First-principles data

Formula  Symmetry  Method  Remark  Calculated VBM–CBM gap [eV]
PdF$_{2}$  Pbca  HSE  -  2.88
Ga$_{12}$O$_{17}$  P$\bar{1}$  HSE  -  3.25
Sr4CdSn11O16  P1  r²SCAN  -  1.94
HgMo$_{7}$Si$_{14}$N$_{28}$  P$\bar{6}$  HSE  -  2.33
ordered Li$_{3}$Sb$_{0.25}$As$_{0.75}$  Pm$\bar{3}$m  HSE  -  1.51
LaAlP2  Pnma  HSE  -  0.44
TbRhAl$_{2}$  Cmcm  r²SCAN  4f levels left out  0.00
MgGa$_{3}$As$_{3}$Te  R3m  HSE  -  1.12
CaH2  Fm-3m  HSE  -  1.08
Na$_{2}$VCl$_{6}$  R$\bar{3}$  r²SCAN+rVV10  -  0.55
Li$_{3}$InN$_{2}$  Ia$\bar{3}$  HSE  -  2.28
Zr$_{8}$Al$_{4}$C$_{7}$S$_{5}$  P3m1  r²SCAN  -  0.00